When one N2 molecule in vitreous GeSe2 (at the transition state in the bottleneck of one simulation cell, centered 2.02 Å from the nearest atom of the unperturbed glass, shortest contact N···Se 3.01 Å) is calculated with r²SCAN+rVV10 (remark: a learned potential made the glass), the harmonic wavenumber of the guest with the glass held still (highest mode) is 2460 cm-1, the harmonic wavenumber of the guest with the glass held still (2nd highest mode) is 210 cm-1, the harmonic wavenumber of the guest with the glass held still (3rd highest mode) is 140 cm-1, the harmonic wavenumber of the guest with the glass held still (4th highest mode) is 120 cm-1 and the harmonic wavenumber of the guest with the glass held still (5th highest mode) is 100 cm-1.

We ran r²SCAN on HSE06 geometries on an iron substitutional on lanthanum (FeLa) in A-type La2O3 (charge +1, spin 3, about Cs symmetry, nucleus: O with 1 Fe at 1.92 Å and 3 La at 2.37 Å, 1.92 Å from the atom with the most spin) and found that its quadrupole coupling eQVzz/h of ¹⁷O is -2.17 MHz and its net spin on the atom (in its Voronoi cell) is 0.208 electrons.

We ran DFT (r2SCAN) on a Ga atom (bonded to 4 O; 3.67 Å from the defect) at an O vacancy holding one H (charge -1; as H on metal; the missing O was bonded to 3 Ga; nearest metals Ga at 1.5 Å, Ga at 1.8 Å, Ga at 2.2 Å, Ga at 3.3 Å and Ga at 3.4 Å) in amorphous-phase Ga2O3 (remark: not checked against measurements; a learned potential made the glass; metals trap two of the electrons; without the cell's charged background, about 0.2 eV higher per unit of positive charge; with the core hole its sign may differ) and found that its initial-state Ga 1s binding-energy shift (relative to its element's mean in the defect-free film) is 0.27 eV and its initial-state Ga 1s binding-energy shift (relative to the same atom without the defect) is -0.12 eV.

We ran optB88-vdW on rev-vdW-DF2 geometries on an ordered monolayer of the carboxylic acid C12H24O3 (R-COOH → RCOO* + ½ H2, R = 11-hydroxyundecyl) on clean aluminum (111) surface (3.63 molecules/nm², 1 per cell) (remark: this kind of calculation missed its lab check; such changes were mostly too negative; noisy by about 0.05 eV; a thicker slab binds a little more weakly) and found that its change in work function on coating is -1.21 eV.

When Ir in place of one Co atom 3.0 Å below the Co/Si-terminated CoSi(100) surface is calculated with rev-vdW-DF2 (remark: this method missed its lab check on pure metals), the segregation energy (from the like site 4.3 Å deep, negative if this site is favored) is -0.11 eV.

When the reaction W-O + H2S → W-SH + H-O of one molecule with one W-O bond in vitreous WO3 (one scissile bond of 1.94 Å selected for a low-lying transition state, with 5 O around the target W and 2 W around the leaving O, whose other bond is at 105° to it) is calculated with r²SCAN+rVV10 (remark: a learned potential made the glass; other bonds change too; its cells are open ones, with large voids; the attacked bond doesn't fully break; counted from a lower form of the glass), the zero-point correction to the transition-state energy (relative to the free gas and the empty glass) is -0.01 eV and the zero-point correction to the reaction energy (from the free gas and the empty glass) is 0.14 eV.

We ran LAK on r²SCAN geometries on an O atom (bonded to 4 In; 2.82 Å from the defect) at an O vacancy holding one H (charge -1; as H on metal; the missing O was bonded to 3 In; nearest metals In at 1.7 Å, In at 1.9 Å, In at 2.2 Å, In at 3.3 Å and In at 3.7 Å) in amorphous indium zinc oxide with an atomic In:Zn ratio of 2:1 (remark: such values missed their lab check; a learned potential made the glass; it may ionize in a larger cell; metals trap two of the electrons, and in HSE06 such forms are almost never as stable as charge +1) and found that its quadrupole coupling C_Q of ¹⁷O is 2.64 MHz.

When an excess oxygen atom in a-Ni60Nb40 (average over simulation cells, zero-point energy not included) is calculated with RPBE on rescaled r²SCAN geometries (remark: not checked against measurements; a most stable site has a host atom moved to another place, and a lower one may have been missed; a learned potential made the glass), the solution energy at the most stable site (per atom, from triplet O2 gas) is -2.90 eV.

We ran ωB97M-V//r²SCAN+rVV10 on the ligand transfer F* + SiCl3(CH3) → Cl* + SiFCl2(CH3), which hands Cl to a top Ga atom (originally bonded to 5 F) on GaF3(01-12) at its fivefold site (2.01 nm² cell) (remark: r2SCAN+rVV10 missed its lab check on barriers; a more strongly bound state lies off this path; the ligand ends on another atom) and found that its overall barrier (largest rise from any state to a later one, desorption included) is 0.69 eV.

When an N dangling bond (backed by two Si) near the interface of nitrided SiO2 on Si0.75Ge0.25(110) strained to Si (0.3 Å into the amorphous SiO2 from interface 2, total charge -1, reaction: N-H + H in a bond of the channel → bare N + H2) is calculated with DFT (r2SCAN) (remark: one path at one site in one model; the bonds that change differ from those named; only H's modes are counted; not checked against measurements), the zero-point correction to the forward barrier (with hydrogen) is -0.144 eV, the zero-point correction to the forward barrier (with deuterium) is -0.102 eV, the zero-point correction to the reverse barrier (with hydrogen) is -0.004 eV, the zero-point correction to the reverse barrier (with deuterium) is -0.003 eV, the zero-point correction to the reaction energy (with hydrogen) is -0.140 eV and the zero-point correction to the reaction energy (with deuterium) is -0.099 eV.

We ran r²SCAN + T-matrix and Boltzmann transport on W on Ge's site in rutile GeO2 [P42/mnm] (charge +1, 1 unpaired electron, no free-carrier scattering, averaged over directions) (remark: this method missed its lab check on dopants that give free carriers; the defect's scattering is probably a little low; leaves out scattering by the defect's spin or reorientation) and found that its lattice thermal conductivity at 300 K (1e17 defects/cm³) is 53.5 W/(m K), its lattice thermal conductivity at 300 K (1e18 defects/cm³) is 53.2 W/(m K), its lattice thermal conductivity at 300 K (1e19 defects/cm³) is 51.0 W/(m K), its lattice thermal conductivity at 300 K (1e20 defects/cm³) is 40.4 W/(m K) and its lattice thermal conductivity at 300 K (1e21 defects/cm³) is 20.8 W/(m K).

When the etch step H2O2(g) → H2O (near the surface, with no covalent bond to it) + O (on a further C and a further H), with the surface's C-H parted (the first reaction of H2O2 near the C-C dimer bond of (*C)2(*CH)CH) on hydrogen-terminated diamond(100) (2×1), a single H on every dimer atom (A = 1.01 nm² per surface cell) is calculated with r²SCAN+rVV10, the O-O distance at the transition state (a bond that the reaction breaks) is 2.04 Å and the lower bound on the transition state's imaginary frequency is 676 cm-1.

When gaseous Rh(hfac)(C2H4)2 (name: bis(ethylene)(hexafluoroacetylacetonato)rhodium) is calculated with G0W0@ωB97X-D3(BJ)//ωB97X-D3(BJ) (remark: not checked against measurements), the binding energy of occupied level 37 (counted from the highest, with levels of like energy grouped) is 41.0 eV.

We ran PBEsol ΔSCF on HSE06 geometries on a Ga atom (bonded to 1 H at 1.58 Å and 3 O at 1.88 to 1.93 Å; bonded to the added H; 0.2 Å into the β-Ga2O3 from the interface) at interstitial H (charge -1; 1.1 Å into the amorphous Al2O3 from the interface) in a stack of β-phase Ga2O3(-201) with an amorphous Al2O3 overlayer (remark: atoms' shifts narrowly missed their lab check; one small model of the interface; the glass has partly ordered) and found that its core-level Ga 2p binding-energy shift (relative to the mean line inside the β-Ga2O3 without the defect) is -0.95 eV, its initial-state part of the Ga 2p shift (relative to the mean line inside the β-Ga2O3 without the defect) is -0.71 eV and its final-state (screening) part of the Ga 2p shift (relative to the mean line inside the β-Ga2O3 without the defect) is -0.24 eV.

We ran DFT (r2SCAN) on an O atom (bonded to 2 In and 1 Zn; to 3 In and 1 Zn without the defect; 1.78 Å from the defect) at interstitial H (charge +1; as a hydroxyl; nearest metals Zn at 2.5 Å, In at 2.7 Å, Zn at 2.7 Å, In at 2.8 Å and In at 3.5 Å) in amorphous phase of In-Ga-Zn-O with 2:1:2 cation stoichiometry (remark: such values missed their lab check; a learned potential made the glass; includes a lasting rearrangement of the glass) and found that its quadrupole coupling C_Q of ¹⁷O is -3.40 MHz and its field-gradient asymmetry η is 0.88.

We ran DFT (r2SCAN) on an O atom (bonded to 2 In and 1 Ga; 3.23 Å from the defect) at an O vacancy (charge +2; the missing O was bonded to 1 In, 1 Ga and 2 Zn; nearest metals In at 2.2 Å, Zn at 2.3 Å, Ga at 2.5 Å, Zn at 2.6 Å and In at 3.6 Å) in amorphous phase of In-Ga-Zn-O with 3:2:1 cation stoichiometry (remark: such values missed their lab check; a learned potential made the glass; includes a lasting rearrangement of the glass) and found that its quadrupole coupling C_Q of ¹⁷O is 4.27 MHz and its field-gradient asymmetry η is 0.52.

We ran DFT (r2SCAN) on polar orthorhombic (Pca21) Hf0.5Zr0.5O2 with Y on 6.25% of the cation sites and P on 6.25% of the cation sites (stress-free, one quasi-random Hf14Zr14Y2P2O64 cell, lowest unconstrained path found for polarization reversal in 32 formula units) (remark: not checked against measurements; may be too low) and found that its switching barrier is 106.4 meV per formula unit.

When a complex of a magnesium substitutional on aluminum and a hafnium substitutional on aluminum (MgAl–HfAl) in α-Al2O3 (charge +1, spin 1/2, about C1 symmetry, nucleus: O with 3 Al at 1.84 to 2.02 Å and 1 Mg at 2.36 Å, with the most spin) is calculated with hybrid DFT (HSE06), the principal ¹⁷O hyperfine value (smallest in size) is 45.9 MHz, the principal ¹⁷O hyperfine value (middle in size) is 46.2 MHz, the principal ¹⁷O hyperfine value (largest in size) is -243 MHz and the core-polarization part of the isotropic ¹⁷O hyperfine coupling is 81.0 MHz.

When a Ga atom (bonded to 4 O; 2.71 Å from the defect) at an O vacancy (charge +2; the missing O was bonded to 2 In and 2 Zn; nearest metals Zn at 2.2 Å, Zn at 2.2 Å, Ga at 2.7 Å, In at 2.8 Å and In at 2.9 Å) in amorphous phase of In-Ga-Zn-O with 1:1:4 cation stoichiometry is calculated with LAK on r²SCAN geometries (remark: such values missed their lab check; a learned potential made the glass), the quadrupole coupling C_Q of ⁷¹Ga is 13.8 MHz.

We ran r²SCAN+rVV10 on rev-vdW-DF2 geometries on an ordered monolayer of the amine C6H7N (R-NH2 → RNH2*, R = phenyl) on clean ruthenium (10-10) surface (3.49 molecules/nm², 2 per cell) (remark: not checked against measurements) and found that its work function of the uncoated surface is 4.83 eV.

When the aqueous oxidation of the Ge-Si bond of Ge(OH)-Si at a corner of a ten-atom cage cut from silicon and capped with H, as on a (111) face, with Si elsewhere (a cluster model of SiGe) by HO2⁻ (3 extra explicit H2O, [etchant] = 1 M, multistep oxidation pathway) is calculated with r²SCAN-D4/SMD//B3LYP-D4 (remark: this method missed its lab check; ωB97M-V's barriers for Ge and SiGe are far above those from measured etch rates), the Gibbs energy barrier at 25 °C (largest rise from the reactants or any minimum reached first) is 25.1 kJ/mol and the log10 of the Eyring rate per bond in s⁻¹ (25 °C, 1 mol/L of etchant) is 8.4.

We ran DFT (PBEsol) on wurtzite AlN with Mg on 4.17% of the cation sites and Ge on 4.17% of the cation sites (stress-free, one quasi-random Al44Mg2Ge2N48 cell, lowest unconstrained path found for polarization reversal in 48 formula units) (remark: not checked against measurements) and found that its switching barrier is 88.8 meV per formula unit.

We ran HSE06-D3(BJ)//r²SCAN+rVV10 on the reaction O-H* + WCl5 → O-WCl4* + HCl (first ligand exchange) on hydroxylated m-HfO2(-111), OH_t = 2.3 nm⁻² and OH_br = 2.3 nm⁻² (t = terminal, br = bridging) (lateral cell area of 1.31 nm²) (remark: not checked against measurements; a surface atom is also pulled from its site) and found that its reaction energy (from the separated reactants to the separated products, at the best site found) is -2.78 eV.

When a complex of a lithium substitutional on zinc and a lithium substitutional on zinc (LiZn–LiZn) in zincite (ZnO) (energetically preferred configuration in each charge state) is calculated with hybrid DFT (HSE06) (remark: the pair may not be bound; not checked against measurements), the transition level above the valence band top at a hydrostatic volume change of -1.5% (-1/-2) is 1.043 eV, the transition level above the valence band top at a hydrostatic volume change of +1.5% (-1/-2) is 1.120 eV, the transition level above the valence band top at -2% biaxial strain in the (001) plane (-1/-2) is 1.030 eV, the transition level above the valence band top at +2% biaxial strain in the (001) plane (-1/-2) is 1.142 eV, the transition level above the valence band top at -1% strain under uniaxial stress along [100] in the most favourable orientation (-1/-2) is 1.060 eV and the transition level above the valence band top at +1% strain under uniaxial stress along [100] in the most favourable orientation (-1/-2) is 1.075 eV.